crystal & system & theory & remark & result \\
\hline
dried amorphous SiO2, with strained, exposed Si and 1.4 free OH per nm² & reaction GeCl4 → GeCl3* + Cl*, 1.45 nm² cell, gas at 10 Pa & transition-state theory on optB88-vdW//r²SCAN+rVV10 & r2SCAN+rVV10 missed its lab check on sticking probabilities; one patch of a glass that a learned potential made; the slab has a lower form; with estimated vibrations & decadic logarithm of the rate coefficient in s⁻¹ for reaction out of the adsorbed state at 250 °C 6.0 \\
amorphous Si3N4 film surface with NH2 and NH site densities of 4.3 and 4.3 nm⁻², respectively & reaction [CHO2]* + Hf(NMe2)4 → NMe2* + [CHO2]Hf(NMe2)3 (Hf(NMe2)4 = tetrakis(dimethylamido)hafnium) at a full inhibitor layer of HCOOH (bound by HCOOH + NH2* → CHO2* + NH3; 4.3 per nm²), supercell area 1.16 nm², p_gas = 10 Pa & transition-state theory on HSE06-D3(BJ)//r²SCAN+rVV10 & not checked against measurements; an unconfirmed saddle; its edge-sharing tetrahedra may be unusually reactive; one patch of a glass that a learned potential made; other bonds change too; the slab has a lower form; with estimated vibrations & decadic logarithm of the rate coefficient in s⁻¹ for reaction out of the adsorbed state at 250 °C 3.0 \\
OH-terminated amorphous Al2O3 (7.2 OH nm⁻²) & reaction O-H* + Ru(EtCp)2 → O-Ru(EtCp)* + EtCpH (Ru(EtCp)2 = bis(ethylcyclopentadienyl)ruthenium) at a full inhibitor layer of aniline (bound by aniline + OH* → C6H6N* + H2O; 4.5 per nm²), less one molecule per cell,, supercell area 1.11 nm², p_gas = 10 Pa & transition-state theory on rev-vdW-DF2//r²SCAN+rVV10 & not checked against measurements; a surface atom is drawn up, over an unknown barrier; crowded by its periodic images; from a constrained structure, not a true saddle; one patch of a glass that a learned potential made; the slab has a lower form; with estimated vibrations & decadic logarithm of the rate coefficient in s⁻¹ for reaction out of the adsorbed state at 250 °C -31.8 \\
amorphous HfO2 with 6.7 OH per nm² & reaction [C6H5N]H* + HfCp(NMe2)3 → [C6H5N]Hf(C5H5)(NMe2)2* + HNMe2 (HfCp(NMe2)3 = (cyclopentadienyl)tris(dimethylamido)hafnium) at a full inhibitor layer of aniline (bound by aniline + OH* → C6H6N* + H2O; 4.2 per nm²), less one molecule per cell,, 1.19 nm² cell, gas at 10 Pa & transition-state theory on optB88-vdW//r²SCAN+rVV10 & not checked against measurements; an unconfirmed saddle; one patch of a glass that a learned potential made; with estimated vibrations & decadic logarithm of the rate coefficient in s⁻¹ for reaction out of the adsorbed state at 250 °C -6.8 \\
pristine (100) surface of TiN & reaction AlMe2(OiPr) → C5H12AlO* + H* (by C-H scission, with the H going to the surface's N; AlMe2(OiPr) = isopropoxodimethylaluminium), supercell area 1.16 nm², p_gas = 10 Pa & transition-state theory on optB88-vdW//r²SCAN+rVV10 & r2SCAN+rVV10 missed its lab check on sticking probabilities & decadic logarithm of the rate coefficient in s⁻¹ for reaction out of the adsorbed state at 250 °C -0.9 \\
clean W(110) surface & reaction [C4H10O3P]H* + MoOCl4 → [C4H10O3P]MoOCl3* + HCl at a full inhibitor layer of butylphosphonic acid (bound by BuPO3H2 → PC4H10O3* + ½ H2; 5.4 per nm²), supercell area 1.48 nm², p_gas = 10 Pa & transition-state theory on optB88-vdW//r²SCAN+rVV10 & not checked against measurements; each molecule is taken to wait as the bound ion; from a constrained structure, not a true saddle; its electronic state is in doubt; the adsorbed precursor is ionized, so this holds only at about one per cell; with estimated vibrations & decadic logarithm of the rate coefficient in s⁻¹ for reaction out of the adsorbed state at 400 °C -13.2 \\